First-principles data

NbRh3 deposited on 6H-SiC(000-1)
functional: r2SCAN
interface energy: 0.92 J/m²

Bi deposited on BAs(110)
functional: r2SCAN
interface energy: 1.16 J/m²

NbGe2 deposited on InGaP2(110)
functional: r2SCAN
interface energy: 1.05 J/m²

Lu3Si5 deposited on SiGe(110)
functional: r2SCAN
interface energy: 0.61 J/m²

WSi2 deposited on AlN(0001)
functional: r2SCAN
interface energy: 2.73 J/m²

Ni2Si deposited on InAlAs2(001)
functional: r2SCAN
interface energy: 1.37 J/m²

ScSi deposited on InGaP2(110)
functional: r2SCAN
interface energy: 0.16 J/m²

Ni3Sn4 deposited on c-BN(001)
functional: r2SCAN
interface energy: 4.67 J/m²